First-principles data

r2SCAN+SOC run on ZrPb2O6 in C222, under 1.5 GPa finished: atomic volume = 25 Å³ per atom
PBE+D3(BJ) run on AlCl3 (aluminium chloride) in C2/m, +1% uniaxial deformation along [010] finished: longest Cl–neighbour distance in the first coordination sphere = 2.336 Å, mean strain normal to the load axis = -0.184 %
GLLB-SC run on GaAl2P3 in Cc finished: computed bandgap energy = 2.8 eV
revTPSS run on AsTe in Fm-3m, (001) in-plane biaxial strain of -1% finished: mean density of states in a window of roughly ±0.2 eV centred on EF = 0.514 states/eV per atom, average Fermi velocity = 15.17 10⁵ m/s, energy difference ΔE with respect to the unstrained lattice = 2.513 meV/atom, average in-plane stress (σxx + σyy)/2 (tensile > 0) = -1.572 GPa
PET-MAD-S 1.6 (machine-learned potential) run on Cu2ZnSnSe4 in I-42m, +1.6% biaxial strain in the (001) plane finished: energy difference ΔE with respect to the unstrained lattice = 2.466 meV/atom, average in-plane stress (σxx + σyy)/2 (tensile > 0) = 1.053 GPa
PBEsol run on CoCuAl2 in P4/mmm, at 5 GPa finished: a = 2.818 Å, unit cell dimension c = 5.894 Å, calculated density = 6.260 g/cm^3, mean nearest-neighbour distance = 2.454 Å, shortest Al nearest-neighbour distance = 2.429 Å, longest Al–neighbour distance in the first coordination sphere = 2.818 Å
SevenNet-l3i5 (machine-learned potential) run on Nb2Al3C4 in P6_3/mmc finished: bulk modulus = 213 GPa
PBEsol run on alumotantite (aluminium tantalate), (010) in-plane biaxial strain of -1.6% finished: energy difference ΔE with respect to the unstrained lattice = 7.264 meV/atom, average in-plane stress (σxx + σyy)/2 (tensile > 0) = -7.331 GPa